Computed values

Q: What does r2SCAN+rVV10 give for Au(SeH)Se (C2/m, no. 12)?
A: The colour parameter L* is 71, the colour parameter a* is 3, the CIELAB b* is 6 and the chroma C* is 6.

Task: estimate the DFT (r2SCAN) result for Sr4CuAu3 (Pmm2, no. 25).
Answer: colour parameter L* 76, colour parameter a* 2, CIELAB b* 9 and chroma C* 9

Q: What does DFT (r2SCAN) give for YZnSi (P6_3/mmc, no. 194)?
A: The colour parameter L* is 75, the colour parameter a* is -4, the CIELAB b* is 7 and the chroma C* is 8.

Q: What does DFT (r2SCAN) give for HfNi9Sn2 (P4/mmm, no. 123)?
A: The colour parameter L* is 82, the colour parameter a* is 2, the CIELAB b* is 10 and the chroma C* is 10.

Q: What does DFT (r2SCAN) give for MgTiRhPd (F-43m, no. 216)?
A: The colour parameter L* is 75, the colour parameter a* is -1, the CIELAB b* is 1 and the chroma C* is 1.

Task: estimate the DFT (r2SCAN) result for Y5Rh4Ir (P4/mmm, no. 123).
Answer: colour parameter L* 73, colour parameter a* 6, CIELAB b* 18 and chroma C* 19

Task: estimate the DFT (r2SCAN) result for Ca2MgAu4Si3 (P-4m2).
Answer: colour parameter L* 76, colour parameter a* 0.00, CIELAB b* 4 and chroma C* 4

Task: estimate the DFT (r2SCAN) result for ZrNbMo2 (P4/mmm, no. 123).
Answer: colour parameter L* 78, colour parameter a* 3, CIELAB b* 1 and chroma C* 3

Q: What does DFT (r2SCAN) give for Y6AsS5 (C2/m, no. 12)?
A: The colour parameter L* is 80, the colour parameter a* is 7, the CIELAB b* is 77 and the chroma C* is 78.

Task: estimate the DFT (r2SCAN) result for Ni2RhZn3 (Cmmm, no. 65).
Answer: colour parameter L* 81, colour parameter a* -1, CIELAB b* 6 and chroma C* 6

Task: estimate the DFT (r2SCAN) result for Pd2Au2In3 (Cmmm).
Answer: colour parameter L* 85, colour parameter a* 1, CIELAB b* 12 and chroma C* 12

Q: What does DFT (r2SCAN) give for CaScGa (P4/nmm, no. 129)?
A: The colour parameter L* is 73, the colour parameter a* is 3, the CIELAB b* is -5 and the chroma C* is 6.

Q: What does DFT (r2SCAN) give for CaPt4Zn4 (P4_2/nmc, no. 137)?
A: The colour parameter L* is 79, the colour parameter a* is -2, the CIELAB b* is 3 and the chroma C* is 3.

Q: What does DFT (r2SCAN) give for CaScSn (P4/nmm)?
A: The colour parameter L* is 72, the colour parameter a* is -2, the CIELAB b* is 0.00 and the chroma C* is 2.

Q: What does DFT (r2SCAN) give for Mg2CuSi (Amm2, no. 38)?
A: The colour parameter L* is 84, the colour parameter a* is -2, the CIELAB b* is -4 and the chroma C* is 4.

Task: estimate the DFT (r2SCAN) result for Y3Mg2RhIr2In (Amm2, no. 38).
Answer: colour parameter L* 79, colour parameter a* 0.00, CIELAB b* -1 and chroma C* 1

Q: What does DFT (r2SCAN) give for LaIn2Ge (P4mm, no. 99)?
A: The colour parameter L* is 79, the colour parameter a* is 1, the CIELAB b* is -2 and the chroma C* is 2.

Q: What does DFT (r2SCAN) give for BaSrPd3P3 (Immm)?
A: The colour parameter L* is 66, the colour parameter a* is 3, the CIELAB b* is -1 and the chroma C* is 3.

Q: What does DFT (r2SCAN) give for LaRu2Al2B (P4/mmm, no. 123)?
A: The colour parameter L* is 71, the colour parameter a* is 2, the CIELAB b* is 4 and the chroma C* is 4.

Q: What does DFT (r2SCAN) give for YMoN2 (Pnma)?
A: The colour parameter L* is 67, the colour parameter a* is 0.00, the CIELAB b* is -3 and the chroma C* is 3.

Q: What does DFT (r2SCAN) give for HfZrPt4Zn2 (P4/mmm, no. 123)?
A: The colour parameter L* is 79, the colour parameter a* is -1, the CIELAB b* is 0.00 and the chroma C* is 1.

Task: estimate the DFT (r2SCAN) result for PrTi2Al20 (Fd-3m, no. 227).
Answer: colour parameter L* 87, colour parameter a* 1, CIELAB b* 3 and chroma C* 3

Q: What does DFT (r2SCAN) give for Ca3Ag3P (Cmcm, no. 63)?
A: The colour parameter L* is 77, the colour parameter a* is 0.00, the CIELAB b* is 11 and the chroma C* is 11.

Task: estimate the DFT (r2SCAN) result for Pd5In (C2/m, no. 12).
Answer: colour parameter L* 82, colour parameter a* 1, CIELAB b* 4 and chroma C* 4

Task: estimate the DFT (r2SCAN) result for Zr3Cu4Sn4 (Immm, no. 71).
Answer: colour parameter L* 78, colour parameter a* -3, CIELAB b* 1 and chroma C* 3

Q: What does r2SCAN+rVV10 give for Ba2PdGa (R3m, no. 160)?
A: The colour parameter L* is 82, the colour parameter a* is -5, the CIELAB b* is 18 and the chroma C* is 19.

Task: estimate the DFT (r2SCAN) result for V6GaAl (Pm-3, no. 200).
Answer: colour parameter L* 81, colour parameter a* -2, CIELAB b* 1 and chroma C* 2

Task: estimate the DFT (r2SCAN) result for Mg5PtIn (P4/mmm, no. 123).
Answer: colour parameter L* 86, colour parameter a* 0.00, CIELAB b* 1 and chroma C* 1

Q: What does DFT (r2SCAN) give for Cu2MgAsSe4 (I-42m, no. 121)?
A: The colour parameter L* is 65, the colour parameter a* is -5, the CIELAB b* is 4 and the chroma C* is 6.

Task: estimate the DFT (r2SCAN) result for YPt4In6 (I-42m, no. 121).
Answer: colour parameter L* 79, colour parameter a* -5, CIELAB b* -3 and chroma C* 6

Task: estimate the DFT (r2SCAN) result for BaPdPtGa3 (Cmcm, no. 63).
Answer: colour parameter L* 79, colour parameter a* -4, CIELAB b* 0.00 and chroma C* 4

Q: What does DFT (r2SCAN) give for SrPdGe2 (R-3m)?
A: The colour parameter L* is 73, the colour parameter a* is 1, the CIELAB b* is 4 and the chroma C* is 4.